DFT results

compound & symmetry & case & method & remark & result \\
\hline
Ni$_3$Co$_4$Pt & Pmm2 & - & DFT-HSE06 & doubtful: the cells may be in different spin or electronic states, so their differences needn't come from the stated change & electronic DOS in a window of about ±0.2 eV centered on the Fermi energy 0.335 states/eV per atom; spin polarization near the Fermi level -35.39 %; maximum site-projected spin moment 2.242 Bohr magnetons \\
W$_3$NbSe$_7$Te & P3m1 & - & PBEsol+SOC & - & computed E$_{gap}$ 0.00 eV \\
Ga$_2$SiSe & Cm & - & DFT-HSE06 & doubtful: it includes the strain energy of another functional's geometry & E − E(I$\bar{4}$2d ordering) 56.94 meV/atom \\
C$_3$HClTe$_3$ & P2$_1$/c & at 4 GPa & HSE06+D3(BJ) & - & volume 18.5 Å³ per atom \\